{"compound": "gaseous ReO2(OMe)⁻", "system": "doublet, anion of: methoxodioxorhenium", "method": "ωB97X-D3(BJ)", "Hirshfeld charge of the rhenium atom [e]": 0.24, "Hirshfeld atomic charge of each terminal O bound to the Re centre [e]": -0.46, "Hirshfeld (stockholder) charge of coordinated methoxide [e]": -0.33, "net Hirshfeld spin population at the Re site": 0.83, "Hirshfeld ρ_s per terminal O at the central Re": 0.04, "methoxido ligand spin population from Hirshfeld analysis": 0.09}
{"compound": "rock salt ZnO with Li on 4.17% of the cation sites and Ga on 4.17% of the cation sites", "system": "stress-free, one quasi-random Zn44Li2Ga2O48 cell", "method": "PBEsol", "remark": "not checked against measurements", "a-axis length [Å]": 4.257}
{"compound": "InP", "system": "As substituting for P, neutral defects at 1e20 cm⁻³", "method": "HSE06 (partly with r2SCAN force constants) + T-matrix and Boltzmann transport", "remark": "the same calculation in r2SCAN missed its lab check", "phonon thermal conductivity k_ph at room temperature for a Casimir length of 20 nm [W/(m K)]": 4.79, "phonon thermal conductivity k_ph at room temperature for a Casimir length of 100 nm [W/(m K)]": 12.5, "phonon thermal conductivity k_ph at room temperature for a Casimir length of 1000 nm [W/(m K)]": 29.4}
{"compound": "non-crystalline Al3O3N", "system": "reaction Al-N + H2O → Al-OH + H-N of one molecule with one Al-N bond, at a representative 1.82 Å Al–N bond, with the attacked Al coordinated by 2 O and 2 N, and the leaving N by 4 Al at 106°, 115° and 127° to that bond", "method": "PBE0-D3(BJ) on r2SCAN+rVV10 geometries", "remark": "not checked against measurements; a learned potential made the glass; other bonds change too; the search is unsure in glasses with a metal", "E(pre-reaction complex) − E(empty glass) − E(free molecule) [eV]": 0.32}
{"compound": "NiF2* → NiF* + F* on Ni/Si-terminated NiSi(111)", "method": "harmonic transition-state theory on rev-vdW-DF2", "remark": "this method missed its lab check on barriers; a bond is so stretched that an adsorbate may be little more than its pieces; the saddle has no imaginary mode on a rigid slab; the surface itself rearranges; the barrier may be too low, as DFT didn't follow the whole path", "log10 of the backward rate constant in site⁻¹ s⁻¹ at 300 °C and unit coverages": 1.1}
{"compound": "exchange reaction C6H8O7 + [WO3(OH)]⁻ ⇌ H2O + [WO2(C6H6O7)(OH)]⁻ in aq. solution", "system": "ligand, in any protonation state: citrate", "method": "r2SCAN-D4/SMD//B3LYP-D4 with no outer waters", "remark": "not checked against measurements, and ωB97M-V/SMD's mean absolute error on binding constants is 8.1 log units", "log K at 25 °C": 9.0}
{"compound": "B1-phase AlN with Ca occupying 25% and Zr occupying 25% of cation sites", "system": "unstressed, disorder represented by a single Al24Ca12Zr12N48 quasirandom cell", "method": "r2SCAN+rVV10", "average Bader charge per Al atom [e]": 2.49, "average Bader charge per Zr atom [e]": 2.34, "average Bader charge per Ca atom [e]": 1.42, "average Bader charge per N atom [e]": -2.18}
{"compound": "clean TiN (100) facet", "system": "reaction [C6H13S]* + Ru(EtCp)2 → EtCp* + [C6H13S]Ru(EtCp) (Ru(EtCp)2 = bis(ethylcyclopentadienyl)ruthenium) at a full inhibitor layer of hexanethiol (bound by HexSH → C6H13S* + ½ H2; 5.6 per nm²), less one molecule per cell,, surface cell area 1.78 nm², p = 10 Pa", "method": "transition-state theory on optB88-vdW//r2SCAN+rVV10", "remark": "not checked against measurements; from a constrained structure, not a true saddle; with estimated vibrations", "base-10 logarithm of the unimolecular rate constant from the adsorbed state in s⁻¹ at 250 °C": -43.2}
{"compound": "a-SiO2 slab with 4.1 surface OH per nm²", "system": "inhibitor layer of CF3COOH (bound by CF3COOH + OH* → C2O2F3* + H2O), 1.45 nm² supercell", "method": "r2SCAN+rVV10", "remark": "this method missed its lab check on layers' densities and losses; one patch of a glass that a learned potential made; the slab has a lower form", "maximum coverage before sites run out or added molecules gain over 0.5 eV less than the first [molecules per nm²]": 3.4}
{"compound": "GaInZnO4", "space_group": "R3m", "system": "Sc substituting for Zn", "method": "r2SCAN", "Bader charge of the Sc atom in charge state +1 [e]": 2.06}
{"compound": "amorphous oxide with a metal composition of In:Ga:Zn = 2:1:1", "system": "O atom (bonded to 1 In, 1 Ga and 1 Zn; 3.82 Å from the defect) at interstitial H (charge -1; as a hydroxyl; nearest metals In at 2.6 Å, Zn at 2.6 Å, In at 2.6 Å, In at 2.6 Å and Zn at 2.7 Å)", "method": "r2SCAN", "remark": "not checked against measurements; a learned potential made the glass; it may ionize in a larger cell; metals trap two of the electrons, and in HSE06 such forms are almost never as stable as charge +1; without the cell's charged background, about 0.2 eV higher per unit of positive charge; with the core hole its sign may differ", "O 1s binding energy shift without final-state effects, relative to the O average in the defect-free film [eV]": -0.45, "O 1s binding energy shift in the initial-state approximation, relative to the same atom without the defect [eV]": -0.06}
{"compound": "α-AlF3(01-12) at its fivefold site", "system": "reaction Al(CO)* + CO(g) → Al(CO)2* at a top Al atom (originally bonded to 5 F), 1.92 nm² cell", "method": "ωB97M-V//r2SCAN+rVV10", "remark": "not checked against measurements; a state may be metastable", "reaction energy of the ligand's uptake [eV]": 1.88}